Calculated properties

Crystal & Symmetry & Theory & Average volume per atom [Å³/atom] \\
\hline
orthorhombic Tl$_{2}$CuCdCl$_{5}$ (thallium copper cadmium chloride) & Cmc2$_{1}$ & r2SCAN+rVV10 & 25.5 \\
tetragonal Hf-Ti-Mo-Al compound HfTiMoAl & P4mm & r2SCAN meta-GGA & 17.4 \\